formula; system; theory; remark; E_rel with respect to the lowest minimum located for this film [meV per cation]
free-standing (111) slab of polar orthorhombic (Pca21) ZrO2 with 3 cation layers; P ∥ c, 4 × (O → 2 F) per face, 46 Å² cell; r2SCAN+rVV10; "not checked against measurements; includes the effect of the field from its faces' net charge; it may have no barrier to the lower form; only metastable"; 69